Crystal  Symmetry  System  expt.  Theory  Remark  Result
Ni2YB2C  I4/mmm  -  -  PBE+SOC  -  density of states within about 0.4 eV of the Fermi level 0.394 states/eV per atom
Sn2Au3Ag3  P-6m2  Sb substitutional on Sn (site 2 of 2), on 1 of 6 sublattice sites  -  DFT (r2SCAN)  doubtful  density of states within about 0.4 eV of the Fermi level 0.259 states/eV per atom
Bi2Au  -  (111)-oriented film, thickness t ≈ 8 Å  -  DFT-PBE  -  density of states within about 0.2 eV of the Fermi level 0.452 states/eV per atom
B2 CoGa  Pm-3m  -  formation enthalpy = -71 kJ/mol (B2)  MS2  doubtful: it includes the strain energy of another functional's geometry  formation energy -0.3 eV per atom
SnSSe  P21/m  2D form, 1L  -  PBE+D3(BJ)  -  cleavage energy 0.3 J/m²
TiHfC2  P4/mmm  (110)-oriented surface, 6.7 Å thick film  -  rev-vdW-DF2  doubtful: it includes the strain energy of another functional's geometry  surface energy 2.0 J/m²
rutile GeO2  P42/mnm  B substitutional on Ge, on 1 of 8 sublattice sites  -  DFT (r2SCAN)  -  net spin moment of the cell 0.969 μB; largest spin moment on one atom 0.226 μB
WNbTaS6  Cm  -  -  SevenNet-l3i5 (machine-learned potential)  doubtful: it includes the strain energy of another functional's geometry  formation energy -0.9 eV per atom
ZnHgSeTe  R3m  Bi substitutional on Te, on 1 of 7 sublattice sites  -  hybrid DFT (HSE06)  -  largest spin moment on one atom 0.440 μB
Mg2ZnO3  P-3m1  -  -  DFT-PBE  -  computed band gap 3.1 eV
BiS2  C2/m  (001)-oriented surface, 22.0 Å thick film  -  MACE-MPA-0 (machine-learned potential)  -  surface energy 0.1 J/m²
SnTiO4  I-4m2  -  -  PBEsol+U  -  computed band gap 2.7 eV
Cd3MgO4  Pm  -  -  MACE-MPA-0+D3(BJ) (machine-learned potential)  -  volume 15 Å³ per atom
Co2Fe2Mn  Imm2  Ir substitutional on Co (next to 3 Co, 5 Fe and 4 Mn), on 1 of 14 sublattice sites  -  PET-OMat-S (machine-learned potential)  -  substitution energy -0.3 eV
TiZrSr2O6  I4/m  -  -  rigid-ion Morse (force field)  -  volume 13 Å³ per atom
W3MoS7Te  Cm  sheet, 2 layers  -  PBE+D3(BJ)  -  cleavage energy 0.6 J/m²
1T-PtSe2  P-3m1  sheet, 3 layers  -  PBE+D3(BJ)  -  mean distance to the nearest neighbour 2.521 Å; height between the outermost atoms 12.41 Å; mean spacing of the layers 4.897 Å
MnZn  Pm-3m  (110) surface, 8.3 Å film  -  DFT-PBEsol  -  surface energy 1.9 J/m²
rocksalt HfC  -  -  formation enthalpy = -219 kJ/mol, or -1.13 eV/atom (NaCl type)  DFT-PBE  -  formation energy -1.0 eV per atom
WSeS  C2/m  sheet, 2 layers  -  HSE06@PBE  -  ionization energy 5.3 eV
InTiF4  P-43m  -  -  DFT-PBE  -  lattice constant a 5.209 Å; density 2.804 g/cm³; mean distance to the nearest neighbour 1.998 Å; shortest distance between two atoms 1.870 Å
3C-Ag  -  neutral C interstitial defect, 27-atom simulation cell, with respect to the elemental phases  -  DFT (r2SCAN)  doubtful  formation energy 4.2 eV
NiPSe2S  -  sheet  -  hybrid DFT (HSE06)  not the ground state  largest spin moment on one atom 1.515 μB
hexagonal NiTe  -  (11-20)-oriented surface, 7.9 Å thick film  -  DFT-PBE  doubtful: it includes the strain energy of another functional's geometry  surface energy 0.4 J/m²
Co2PtNi2  R3m  (11-20) surface, 5.1 Å film  -  DFT (r2SCAN)  -  magnetic moment 1.2 μB per atom
K2Sb2Al2O7  P-3m1  Sn substitutional on Sb, on 1 of 4 sublattice sites  -  r²SCANh  -  net spin moment of the cell 1 μB; largest spin moment on one atom 0.376 μB
AgCuIn2S4  I-4  (100) surface, 11.2 Å film  -  PBE+D3(BJ)  -  ionization energy 5.0 eV
Bi2SeS2  Pnma  -  -  DFT-PBEsol  -  computed band gap 0.9 eV
cubic Ti2C  -  neutral Ti vacancy defect, 24-atom simulation cell, C-rich chemical potentials  -  DFT-PBE  -  formation energy 3.8 eV
GaIn3Se4  P3m1  neutral F interstitial defect, 32-atom simulation cell, with respect to the elemental phases  -  DFT (LDA)  doubtful: it includes the strain energy of another functional's geometry  formation energy -2.7 eV
Sn3Ge  P-4m2  at a (001) biaxial strain of -1.6%  -  DFT-PBEsol  -  density of states within about 0.4 eV of the Fermi level 0.098 states/eV per atom
WO2  R3m  sheet, 4 layers  -  HSE06@PBE  doubtful: the step to a band edge, which was taken from another method's bands, may not hold here  electron affinity 4.5 eV